Simulation summary

monoclinic Cd4Te3Se in Cm, monoclinic by bond-order (force field) => mixing energy relative to CdSe and CdTe in the P63mc structure 11.42 meV per atom